DFT results

compound, space group, theory, theoretical least direct gap [eV], theoretical band gap with spin-orbit coupling [eV], theoretical least direct gap with spin-orbit coupling [eV]
BaHfF6, R-3m, hybrid DFT (HSE06), 9.30, 9.30, 9.30